Calculated properties

Compound & Symmetry & Case & Functional & Remark & Result \\
\hline
W$_2$Ti(1 0 0) surface & No. 139 & t$_{film}$ = 11.0 Å & DFT-r2SCAN & - & mean distance to the nearest neighbour 2.643 Å; distance between the film's outermost nuclei 9.601 Å; shortest distance between two atoms 2.500 Å \\
IrV$_2$WO$_8$ & No. 44 & $\mathrm{Sc_{V}}$ defect (site 2 of 2), on 1 of 6 sublattice sites & BLYP & doubtful: it includes the strain energy of another functional's geometry & substitution energy -2.6 eV \\
1T-NbS$_2$ & No. 164 & $\mathrm{Sb_{Nb}}$ defect, on 1 of 9 sublattice sites & HSE06+D3(BJ) & doubtful: it includes the strain energy of another functional's geometry & substitution energy 2.6 eV \\
GaAg$_2$Ba$_4$ & No. 166 & - & DFT-r2SCAN & - & lattice constant a 5.794 Å; lattice constant c 28.11 Å \\
D024 TiPt3 & P63/mmc & Hf substituting for Pt (site 1 of 2), 1 in 24 & DFT-r2SCAN & - & density of states within about 0.4 eV of the Fermi level 0.538 states/eV per atom \\
PdSr$_3$P$_4$ & No. 71 & $\mathrm{Ca_{Sr}}$ defect (8-fold site), on 1 of 12 sublattice sites & DFT (LDA) & doubtful: it includes the strain energy of another functional's geometry & substitution energy 0.1 eV \\
ordered Mg$_{0.2}$Cd$_{0.8}$Te(11-20) surface & No. 160 & t$_{film}$ = 9.2 Å & DFT-PBEsol & - & surface energy 0.3 J/m2 \\
TiSc$_4$N$_4$ & No. 87 & - & DFT-HSE06 & - & density of states within about 0.2 eV of the Fermi level 0.328 states/eV per atom \\
Ca9Ag18Cd2Ga16 & C2/m & far pair & DFT-HSE06 & doubtful: it includes the strain energy of another functional's geometry & interaction energy of the pair (negative for attraction) -0.004 eV \\
CdHgTe2 & I-42d & (110) surface, 13.8 Å film & r2SCAN+D3(BJ)-ATM & - & surface energy 0.3 J/m2 \\
CsCrSe2 & R-3m & - & DFT-HSE06 & - & calculated widest gap near the Fermi level 1.694 eV; calculated gap between filled and empty levels 1.694 eV; largest spin moment on one atom 3.253 μB \\
LaPtGe3 & I4mm & (100) surface, 6.7 Å film & TM & - & calculated band gap 0.0 eV \\
Mo$_2$WHfSi$_8$ & No. 65 & $\mathrm{V_{Si}}^{0}$ defect (next to 2 Hf, 1 Mo, 9 Si and 2 W), 24-atom host supercell & BLYP & doubtful: a label or description may not fit the structure that was computed & density of states within about 0.4 eV of the Fermi level 0.379 states/eV per atom \\
Al$_3$B$_4$N$_7$ & No. 160 & $\mathrm{C_{N}}$ defect (site 5 of 7), 4.76% C-doped & DFT-PBEsol & - & calculated widest gap near the Fermi level 1.731 eV; calculated gap between filled and empty levels 0.000 eV \\
AgPd & No. 187 & - & r2SCAN-L & - & density of states within about 0.2 eV of the Fermi level 0.478 states/eV per atom; mean Fermi velocity 6.282 10⁵ m/s \\
GaAu$_4$Hf(1 0 0) surface & No. 65 & t$_{film}$ = 9.8 Å & DFT-PBEsol & - & surface energy 1.1 J/m2 \\
Pd$_3$Co$_2$ & No. 166 & - & DFT-PBEsol & without LO-TO splitting & highest zone-center phonon 288 cm-1 \\
VW$_2$Ta$_2$C$_5$ & No. 139 & $\mathrm{O_{i}}^{0}$ defect, 50-site supercell, all Δμ = 0 relative to the elemental phases & r2SCAN+D3(BJ)-ATM & doubtful: it includes the strain energy of another functional's geometry & formation energy 2.3 eV \\
ZnInLaTe2Se & Pm & - & DFT-HSE06 & - & hole mass (harmonic mean over directions) 0.457 m_e; shear modulus (Hill average) 12.64 GPa; Young's modulus (Hill average) 30.50 GPa; energy of mixing from LaInZnTe3 and LaInZnSe3 in the P21/m structure 9.642 meV/atom; Poisson's ratio (Hill average) 0.206; longitudinal speed of sound in a polycrystal 2.563 km/s \\
MAX-phase AlTi$_2$N & - & - & HISS & - & density of states within about 0.4 eV of the Fermi level 0.320 states/eV per atom \\
NbNiP$_2$(10-10) surface & No. 194 & t$_{film}$ = 11.6 Å & r2SCAN+rVV10 & - & work function 5.0 eV \\
4H-SiC & - & $\mathrm{As_{C}}$ defect (site 2 of 2), 25% As-doped & DFT-PBEsol & - & calculated gap between filled and empty levels 0.000 eV \\
Zr$_2$B(11-20) surface & No. 160 & t$_{film}$ = 7.9 Å & DFT-HSE06 & doubtful: it includes the strain energy of another functional's geometry & surface energy 2.2 J/m2 \\
GdP & - & (001) surface slab, thickness ≈ 8 Å & WC & - & magnetic moment 3.5 μB/atom \\